Calculated properties

Q: What does r²SCAN give for Be3WN4 (P6_3mc)?
A: The formation energy per atom is -0.98 eV atom⁻¹.

Q: What does r²SCAN give for K2Cd2SnP (P4/nmm)?
A: The formation energy per atom is -0.34 eV atom⁻¹.

Task: estimate the r²SCAN result for CdIn3Sb4 (P-43m).
Answer: formation energy per atom -0.16 eV atom⁻¹

Task: estimate the r²SCAN result for Na1.5Li1.5AlF6 garnet.
Answer: formation energy per atom -3.45 eV atom⁻¹

Task: estimate the PBEsol result for LaY (I4_1/amd).
Answer: formation energy per atom 0.04 eV atom⁻¹

Q: What does r2SCAN+D4 give for hydrogen chloride (P6_3/m)?
A: The formation energy per atom is -0.60 eV atom⁻¹.

Task: estimate the r²SCAN result for Ta2Ni3S8 (Pbam).
Answer: formation energy per atom -0.87 eV atom⁻¹

Q: What does r2SCAN+rVV10 give for Mg2NiPdSb2 (P-4m2)?
A: The formation energy per atom is -0.55 eV atom⁻¹.